Calculated properties

Task: estimate the DFT (r2SCAN) result for C54 TiSi2 with Mg substituted on Si sites at the (113) twin boundary (areal solute density 1/0.72 nm⁻², indices referred to a cell with a < b < c) (remark: not checked against measurements).
Answer: segregation energy from a substitutional site in bulk TiSi2 (negative if bound) (most stable site) -1.62 eV

Q: What does a mean-field microkinetic model on rev-vdW-DF2 (worse than guessing on published processes) give for ABC-type thermal ALD of Ni2Al3 (A = Ni(acac)2, B = AlCl3, C = H2) on Ni2Al3(10-11) with Al termination (doses: 10 Pa for 2 s then 100 Pa for 10 s then 100 Pa for 10 s, with 5 s purges, acac: acetylacetonate) (remark: this model missed its lab check; the precursor already loosens a ligand as it lands; the model has no sink for the precursor's carbon, so any that stays limits growth; saturation is unsure, as dense layers rebuild the surface; no growth of Ni2Al3, with solid C favoured; that may be false, as this functional puts deposition too far uphill; not yet steady)?
A: The net Al growth per cycle (400 °C) is -0.031 atoms/nm² and the net Ni growth per cycle (400 °C) is -0.019 atoms/nm².

Q: What does HISS give for a N_O center in zircon (ZrSiO4) (total magnetization (μB): 1 for q = 0, 0 for q = -1) (remark: such barriers missed their lab check, and real ones can be far lower)?
A: The classical capture barrier from the configuration-coordinate curves (electron capture at charge 0) is 1.73 eV, the Marcus capture barrier (electron capture at charge 0) is 1.47 eV, the classical capture barrier from the configuration-coordinate curves (hole capture at charge -1) is 0.66 eV and the Marcus capture barrier (hole capture at charge -1) is 0.66 eV.

Task: estimate the one-shot HSE06 on r2SCAN+rVV10 orbitals and geometries result for an unsupported (110) thin film of fluorite-structured CeO2 (Fm-3m) with 8 cation layers (surface loading of 2 NH3 for every 42 Å² of each face) (remark: not checked against measurements; sensitive to the arrangement of H; one-shot gaps come out too wide in this compound; the k-mesh can miss a band edge).
Answer: electron affinity (from the bulk band edge, mean of both faces) 0.55 eV

Q: What does PBEsol ΔSCF on r2SCAN+rVV10 geometries give for a Si atom (in I3Si; bonded to 3 I, and to N of the surface) of the adsorbed product of the step N-H* + SiI4 → N-SiI3* + HI on β-Si3N4(0001) slab terminated by 6.0 NH2 and 6.0 NH per square nanometer of surface (0.67 nm⁻² coverage) (remark: its lab check passed, but had no case like this; the product may have lower forms)?
A: The core-level Si 2p3/2 binding energy (from the vacuum level of the adsorbate-free surface, calibrated to one measured line) is 106.51 eV and the core-level Si 2p3/2 binding-energy shift (relative to the substrate's own line) is 1.96 eV.

Task: estimate the DFT (PBEsol) result for the band of the Si-O stretch of OH bonded to Si (mixed with the motion of the slab's own bonds; bend of OH bonded to Si; the higher in wavenumber of 2 such; 6 modes per cell) at the reacting site after the step Zr-O-H* + HfCl4 → Zr-O-HfCl3* + HCl (earlier: ZrCl4 binds at O-H and loses Cl as HCl, then H2O replaces the grafted group's Cl with OH, releasing HCl (three times)) on α-cristobalite SiO2(101) with 4.9 single silanols per nm² (1.6 nm² cell) (remark: not checked against measurements; the product may have lower forms; rough, from few k-points).
Answer: infrared intensity (per cell, summed over both in-plane directions) 310 km/mol

Q: What does transition-state theory with Eckart tunneling on r2SCAN-D4//ωB97X-D3(BJ) give for the gas-phase abstraction Cu(hfac)(vtms) + CH3 → Cu(Si(CH2)(CH3)2(CHCH2))(hfac) + CH4 (hfac: hexafluoroacetylacetonate, vtms: vinyltrimethylsilane, SiC5H12) (remark: not checked against measurements)?
A: The log10 of the rate constant in cm³ molecule⁻¹ s⁻¹ (100 °C, high-pressure limit) is -17.4, the log10 of the rate constant in cm³ molecule⁻¹ s⁻¹ (200 °C, high-pressure limit) is -16.8, the log10 of the rate constant in cm³ molecule⁻¹ s⁻¹ (300 °C, high-pressure limit) is -16.3 and the log10 of the rate constant in cm³ molecule⁻¹ s⁻¹ (400 °C, high-pressure limit) is -15.9.

Task: estimate the hybrid DFT (HSE06) result for a V_O-Ga_Al pair in theta-Al2O3 (charge +1, spin 1/2, on the Al site with 4 O at a mean 1.77 Å and the O site with 3 Al at a mean 1.83 Å, about Cs symmetry, nucleus: Al with 5 O at 1.83 to 1.96 Å, 3.36 Å from the atom with the most spin, mean of 2 alike) (remark: this charge is never the stable one; the isotropic part lacks core polarization).
Answer: principal ²⁷Al hyperfine value (smallest in size) 12.5 MHz, principal ²⁷Al hyperfine value (middle in size) 12.5 MHz and principal ²⁷Al hyperfine value (largest in size) 23.2 MHz

Q: What does CCSD(T)//ωB97X-D3(BJ) give for the gas-phase formation of Ni(CH2CHCH2)I and CH3CHCH2 from Ni(CH2CHCH2)2 and HI by protonolysis (remark: the same calculation in ωB97M-V missed its lab check on transition metals' reaction enthalpies; a large T1 diagnostic)?
A: The reaction enthalpy at 298 K is -44.3 kJ/mol.

Task: estimate the DFT (PBEsol) result for C_O in an amorphous-HfO2 stack with TiN(001) electrodes on both sides (d = 2.3 Å from the electrode's outermost plane, interface 1, 2 Hf + 1 Ti coordination, 8.6×10¹³ cm^-2) (remark: one site in one model; includes another atom's leaving its site; includes a wider rearrangement of the stack; another form of the defect shifts it differently; only its sign was checked against measurements).
Answer: shift of the electron barrier (positive if the effective work function rises) 0.40 eV

Task: estimate the ωB97M-V/SMD//B3LYP-D4 result for the aqueous reaction H2O2 + H16GeO2Si9 (SMILES [OH][Ge]1([OH])[SiH]2[SiH2][SiH]3[SiH2][SiH]([SiH2]2)[SiH2][SiH]1[SiH2]3) → H2O + H16GeO3Si9 (SMILES [OH][Ge]1([OH])[O][SiH]2[SiH2][SiH]3[SiH2][SiH]([SiH2]2)[SiH2][SiH]1[SiH2]3) (undissociated molecules at 1 mol/L in pure water, no explicit solvent) (remark: checked against only a few measurements).
Answer: Gibbs energy of reaction at 25 °C -431.3 kJ/mol and electronic energy of reaction -445.1 kJ/mol

Task: estimate the HSE06 on r2SCAN+rVV10 geometries result for zinc blende AlN with B on 4.17% of the cation sites and Y on 4.17% of the cation sites (stress-free, one quasi-random Al44B2Y2N48 cell) (remark: not checked against measurements).
Answer: energy relative to the wurtzite phase 59.7 meV per formula unit

Task: estimate the HSE06-D3(BJ)//r2SCAN+rVV10 result for the reaction Zn* + 2 F* + 2 Al(CH3)3(g) → Zn vacancy + Zn(CH3)2(g) + 2 AlF(CH3)2(g) at a top Zn atom (originally bonded to 5 F) on (101) facet of ZnF2 (lateral cell area of 1.32 nm²) (remark: r2SCAN+rVV10 missed its lab check on which materials etch).
Answer: overall reaction energy per atom removed 1.03 eV

Q: What does r2SCAN+rVV10 give for one Se atom on free-standing h-BN monolayer with a four-atom pore (one N plus its three neighbours removed) lined by 6 substitutional O (remark: not checked against measurements; roughly relaxed, and needn't be a minimum or a saddle)?
A: The energy relative to the free atom (held at the neck of the widest channel) is 1.11 eV.

Task: estimate the DFT (r2SCAN) result for C on O's site with added H near the interface of amorphous SiO2 on amorphous InGaZnO4 (6.4 Å into the amorphous InGaZnO4 from interface 2) (remark: one site in one model; shallow levels aren't counted; includes a wider rearrangement of the stack; its depth differs with its charge).
Answer: stable charge with the Fermi level at the VBM of amorphous InGaZnO4 7 e and stable charge with the Fermi level at the CBM of amorphous InGaZnO4 5 e

Task: estimate the PBEsol ΔSCF on HSE06+D3(BJ) geometries result for an S atom (bonded to 3 Mo at 2.35 to 2.37 Å; 3.1 Å from the defect's centre; 1.5 Å into the monolayer MoS2 from the other interface) at an S vacancy (charge -1; spin moment 1 μB; 1.5 Å into the monolayer MoS2 from the interface) in a stack of amorphous HfO2 on monolayer MoS2 (remark: atoms' shifts narrowly missed their lab check; one small model of the interface; the mean of any spin-split line).
Answer: core-level S 2p binding-energy shift (relative to the same atom without the defect) -0.46 eV

Task: estimate the HSE06 on r2SCAN geometries result for an In atom (bonded to 5 O; to 6 O without the defect; 2.23 Å from the defect) at an O vacancy (charge 0; the missing O was bonded to 4 In; nearest metals In at 1.6 Å, In at 2.2 Å, In at 2.2 Å, In at 2.6 Å and In at 3.6 Å) in amorphous indium gallium oxide with an atomic In:Ga ratio of 2:1 (remark: such values missed their lab check, which had only other elements; a learned potential made the glass).
Answer: quadrupole coupling C_Q of ¹¹⁵In 261 MHz

Task: estimate the r2SCAN+rVV10 result for a bilayer of PtSSe (Se-Pt-S from the bottom) on ZrS2 in AbC AcB stacking (sites lettered from the bottom, anions in capitals, strained to a common lattice) (remark: not checked against measurements).
Answer: valence band maximum relative to the vacuum above (at 0.41 of the way from Γ to K) -6.667 eV, share of the valence band maximum on layer 1 from the bottom 1 %, share of the valence band maximum on layer 2 from the bottom 99 %, conduction band minimum relative to the vacuum above (at M) -6.043 eV, share of the conduction band minimum on layer 1 from the bottom 99 % and share of the conduction band minimum on layer 2 from the bottom 1 %

Q: What does RPBE give for an O vacancy near the interface of HfO2/SiO2 on Si(001) (model 2) (2.6 Å into the amorphous SiO2 from interface 1, the upper (001) face of Si against SiO2, total charge 0, reaction: Si-Si + H2O → Si-OH + H-Si) (remark: one path at one site in one model; may include a change elsewhere in the stack; not checked against measurements)?
A: The energy of the initial state relative to the neutral site alone and H2O in the gas is 0.46 eV, the energy of the transition state relative to the neutral site alone and H2O in the gas is 1.41 eV and the energy of the final state relative to the neutral site alone and H2O in the gas is -1.89 eV.

Q: What does TASK on r2SCAN geometries give for CdTe (F-43m) at a substitutional Br doping level of 2.3×10²⁰ cm⁻³ (Te-site dopant fraction x = 1.56%) (periodic dopant array, charge state q = 0, cell fixed to the undoped r2SCAN+rVV10 lattice, no SOC) (remark: not checked against measurements)?
A: The number of free electrons per dopant is 1.

Task: estimate the DFT (r2SCAN) result for titanium-doped Hf0.75Zr0.25O2 in the polar Pca2_1 phase, Ti on 3.12% of cation sites (cell relaxed to zero stress, single Hf23Zr8TiO64 SQS, all units switched together through Pbcm, oxygen penetrating the cation planes) (remark: the same calculation in r2SCAN+rVV10 missed its lab check; real films switch at far lower fields).
Answer: intrinsic coercive field from the path's steepest slope (forward) 16.6 MV/cm and intrinsic coercive field from the path's steepest slope (backward) 16.7 MV/cm

Q: What does BEEF-vdW on rev-vdW-DF2 geometries give for an ordered monolayer of the phosphonic acid C12H11O3P (R-PO(OH)2 → RPO3H* + ½ H2, R = biphenyl-4-yl) on bare Ag(111) (3.97 molecules per nm², 2 per cell) (remark: this kind of calculation missed its lab check; such changes were mostly too negative)?
A: The change in work function on coating is -0.45 eV.

Task: estimate the BEEF-vdW on rev-vdW-DF2 geometries result for an ordered monolayer of the thiol C7H8S (R-SH → RS* + H*, R = benzyl, H* on a surface anion) on bare anatase TiO2(101) slab (molecules packed at 5.17 per nm², 2 to a cell) (remark: not checked against measurements; protons moved, so the layer isn't quite the equation's product).
Answer: reaction energy per molecule (from the uncoated surface and the gas, negative if favourable) -0.37 eV

Q: What does RPBE on r2SCAN geometries give for vacancy-assisted platinum migration in ZrSi2 (Cmcm) (on Si's site, paired with a Si vacancy, axes c < a < b) (remark: not checked against measurements)?
A: The solute-vacancy binding energy (positive if they attract) is -0.23 eV.